| Crystal | Symmetry | System | Method | Vacuum work function [eV] |
|---|---|---|---|---|
| trigonal Nb₃C₂S₂ | P-3m1, No. 164 | (0001) slab | r²SCAN | 6.2 |
| monoclinic Er₂Pt₉Ga₃ | C2/c, No. 15 | (011) slab | r²SCAN | 4.5 |
| AcAl2 | P6/mmm | (10-11) surface | r²SCAN | 3.5 |
| cubic ThMnCu₄ | F-43m, No. 216 | (110) slab | r²SCAN | 3.9 |